Computed values

When Cd5HgS4Se2 in C2, #5 is calculated with HISS+SOC (remark: doubtful: it includes the strain energy of another functional's geometry), the ΔH_mix relative to Hg3S2Se (C2) and Cd3S2Se (C2) is 6.866 meV per atom.